Calculated properties

[SevenNet-0 (machine-learned potential)] AlGaIn2O6 [Cm, no. 8], (001) in-plane biaxial strain of +1%: strain energy E_s = 1.302 meV per atom, average of the two in-plane principal stresses (tension taken as positive) = 1.671 GPa
[CHGNet 0.3.0 (machine-learned potential)] TiB [Pnma], +1% biaxial strain in the (100) plane: strain energy E_s = 1.605 meV per atom, average of the two in-plane principal stresses (tension taken as positive) = 2.385 GPa
[DFT (PBEsol)] high quartz (O2Si), +0.75% [1-100] uniaxial strain: strain energy E_s = 0.297 meV per atom, axial stress under uniaxial loading (tensile positive) = 0.948 GPa
[PET-MAD-S 1.6+D3(BJ) (machine-learned potential)] HfLa4O14Ti3 [R-3m, no. 166], (0001) in-plane biaxial strain of -1.2%: strain energy E_s = 3.866 meV per atom, average of the two in-plane principal stresses (tension taken as positive) = -4.094 GPa
[r2SCAN meta-GGA] F5LiNa4 [I4/mmm, no. 139], (001) in-plane biaxial strain of +2%: strain energy E_s = 3.484 meV per atom, average of the two in-plane principal stresses (tension taken as positive) = 2.317 GPa
[MACE-MPA-0 (machine-learned potential)] AlAsGaSb [Pmm2, no. 25], -2% [100] uniaxial strain: strain energy E_s = 2.735 meV per atom, axial stress under uniaxial loading (tensile positive) = -1.651 GPa
[HSE06+D3(BJ)] Cd4HgS5 [Imm2, no. 44], (001) in-plane biaxial strain of +1% (remark: doubtful: it includes the strain energy of another functional's geometry): strain energy E_s = 0.493 meV per atom
[PET-MAD-S 1.6 (machine-learned potential)] BaO6SnSrZr [F-43m, no. 216], +2% (001) biaxial strain, out-of-plane dimension fixed: strain energy E_s = 13.08 meV per atom, average of the two in-plane principal stresses (tension taken as positive) = 7.015 GPa
[MACE-MPA-0 (machine-learned potential)] Co3Mn2Ni3 [P-4m2, no. 115], +1% [001] uniaxial strain: strain energy E_s = 0.643 meV per atom, axial stress under uniaxial loading (tensile positive) = 1.841 GPa
[PET-OMAD-S (machine-learned potential)] CoSiV [Pnma, no. 62], (001) in-plane biaxial strain of -1.5%: strain energy E_s = 6.433 meV per atom, average of the two in-plane principal stresses (tension taken as positive) = -6.005 GPa
[PET-OMat-S (machine-learned potential)] B20 MnSi [P213], +2% uniaxial strain along [110]: strain energy E_s = 4.126 meV per atom, axial stress under uniaxial loading (tensile positive) = 5.645 GPa
[DFT (PBE)] InN5Sc4 [C2/m, no. 12], -1% [100] uniaxial strain: strain energy E_s = 1.279 meV per atom, axial stress under uniaxial loading (tensile positive) = -3.461 GPa
[DFT (PBE)] LiNaO4Ta2 [P-3m1, no. 164], (0001) in-plane biaxial strain of -0.8%: strain energy E_s = 2.313 meV per atom, average of the two in-plane principal stresses (tension taken as positive) = -4.152 GPa
[PET-OMAD-S (machine-learned potential)] Au2In3Sb [R3m, no. 160], (0001) in-plane biaxial strain of -0.75%: strain energy E_s = 0.506 meV per atom, average of the two in-plane principal stresses (tension taken as positive) = -0.470 GPa
[PET-OMat-S (machine-learned potential)] MoS4W, ultrathin sheet, uniaxially strained in-plane by +6%, normal to a shortest lattice vector, remaining dimensions unchanged: strain energy E_s = 37.78 meV per atom, 2D uniaxial stress σ (positive in tension) = 6.623 N/m
[PET-OMat-S (machine-learned potential)] HfO4Zr [I41/a, no. 88], +2.4% strain along [001], no Poisson relaxation: strain energy E_s = 4.983 meV per atom, axial stress under uniaxial loading (tensile positive) = 5.507 GPa
[DFT (PBEsol)] Cu2InAlO4 [Imm2], -3% biaxial strain in the (100) plane, other dimensions held (remark: doubtful): strain energy E_s = 32.95 meV per atom
[r2SCAN+rVV10] Pb2S2SeSn [I4mm, no. 107], +1.5% [100] uniaxial strain: strain energy E_s = 1.076 meV per atom, axial stress under uniaxial loading (tensile positive) = 0.879 GPa
[PET-OMAD-S (machine-learned potential)] C5HfTa4 [R-3m, no. 166], (0001) in-plane biaxial strain of -0.5%: strain energy E_s = 0.794 meV per atom, average of the two in-plane principal stresses (tension taken as positive) = -2.318 GPa
[DFT (PBE)] AsGaInSb [R3m, no. 160], (10-10) in-plane biaxial strain of +3% (remark: doubtful: it includes the strain energy of another functional's geometry): strain energy E_s = -2.242 meV per atom
[r2SCAN meta-GGA] Ga3O6Sc [Cm, no. 8], +3% (001) biaxial strain, out-of-plane dimension fixed: strain energy E_s = 12.20 meV per atom, average of the two in-plane principal stresses (tension taken as positive) = 4.618 GPa
[PET-OMAD-S (machine-learned potential)] PtSi2Zr [Pmc21, no. 26], +2% [010] uniaxial strain: strain energy E_s = 3.697 meV per atom, axial stress under uniaxial loading (tensile positive) = 3.665 GPa
[vdW-DF2] 2H-Te2W, -4.5% (0001) biaxial strain, out-of-plane dimension fixed: strain energy E_s = 54.88 meV per atom, average of the two in-plane principal stresses (tension taken as positive) = -7.279 GPa
[PW91] WZ AsGa, +1.5% [0001] uniaxial strain: strain energy E_s = 1.988 meV per atom, axial stress under uniaxial loading (tensile positive) = 1.868 GPa